## trigonal Ti2V4W3 (P-3m1), (11-20) facet, 8.7 Å thick film
PBEsol results
surface energy: 2.7 J/m2

## cubic TiTaW2 (F-43m), (110) facet, 4.5 Å thick film
HSE06 results
remark: doubtful: it includes the strain energy of another functional's geometry
surface energy: 2.8 J/m2

## Co2Pd2Ni (I4mm), (110) surface, 7.4 Å film
HSE06 results
remark: doubtful: it includes the strain energy of another functional's geometry
surface energy: 1.3 J/m2

## orthorhombic ZrMoGe (Pnma), (010) facet, 5.3 Å thick film
r2SCAN+SOC results
surface energy: 2.4 J/m2